Computed values

tetragonal Ti5In2Sn (I4/mmm), In(Ti)^{×} (next to 4 Sn and 8 Ti), 40-atom supercell, referenced to the pure elements by r2SCAN meta-GGA => ΔE_f 0.27 eV
Ba2Pd4AuGe3 (P-4m2), Zn substituting for Au, 1 in 4 by HSE06 hybrid DFT => energy of substitution -0.39 eV
tetragonal Ca2Pd4InSb3 (P-4m2), V(Sb)^{×} (4-fold site), 30-atom supercell, referenced to the pure elements by BEEF-vdW (remark: doubtful: it includes the strain energy of another functional's geometry) => ΔE_f 1.29 eV
cubic perovskite strontium ferrate(IV), Mo(Sr), site fraction 1/7 by DFT (PBEsol) => relative change in volume per atom 0.420 %
orthorhombic Pb2CdS3 (Immm), V(S)^{×} (site 2 of 2), 30-atom supercell, referenced to the pure elements by DFT (PBEsol) => ΔE_f 2.15 eV
VMoP2 (P-3m1), (10-10) surface, 10.9 Å film by HSE06 hybrid DFT => WF 4.93 eV
(11-20)-oriented trigonal HgZnSeTe surface (P3m1), 8.6-Å-thick slab by DFT (PBEsol) => ionization energy 5.32 eV
Sr3In4Ga2 (C2/m), (010) surface, 7.3 Å film by optB88-vdW => near-Fermi-level density of states (DOS, window half-width ≈ 0.2 eV) 0.706 states/eV per atom
rhombohedral Pd5Sn (R32) by PET-MAD-S 1.6 (machine-learned potential) => bulk elastic modulus 150 GPa
cubic TiMoMn4 (F-43m) by r2SCAN+rVV10 => near-Fermi-level density of states (DOS, window half-width ≈ 0.4 eV) 1.334 states/eV per atom
Cr3Ir (Pm-3n), Pb substituting for Ir, 1 in 8 by TM => near-Fermi-level density of states (DOS, window half-width ≈ 0.4 eV) 1.282 states/eV per atom
Nb2Mn3Pt (P63/mmc), Ni substituting for Pt, 1 in 6 by r2SCAN meta-GGA => cell parameter a 4.771 angstrom, unit-cell parameter c 8.267 angstrom, average bond length at the dopant site (12 nearest neighbors) 2.630 angstrom, relative change in volume per atom -0.990 %